| Compound | Case | Method | Remark | Result |
|---|---|---|---|---|
| HfO2(-111) (monoclinic, hydroxylated, terminal OH 2.3/nm², bridging OH 2.3/nm²) | band of the O-H stretch of hydrogen-bonded OH bonded to two Hf (the lower in wavenumber of 2 such; one mode per cell) at the reacting site after the step O-H* + SiCl4 → O-SiCl3* + HCl, in-plane cell area of 1.3 nm² | r²SCAN+rVV10 | not checked against measurements; the product may have lower forms | integrated IR absorption intensity per cell, polarised along the surface normal 21 km/mol |
| reconstructed OH-terminated amorphous SiO2 after addition of HF at 0.7 per nm² | recoil ejection of Si(OH)2 from the surface, 1.45 nm² cell, 0 K, initial velocity along the outward normal given to the whole Si(OH)2 unit, which is anchored by 2 Si-O bonds and whose Si sits 2.52 Å below the top atom | r²SCAN | not checked against measurements; a learned potential made the glass | neutral Si(OH)2 removal energy at frozen geometry 11.05 eV |